DFT results

At the HSE06 hybrid DFT level, copper-site antimony in Cu₂O in Pn3̄m (using elemental reference phases for the atomic chemical potentials) (remark: not checked against measurements) shows a charge-state -2 formation energy (EF at the VB maximum) of 5.50 eV.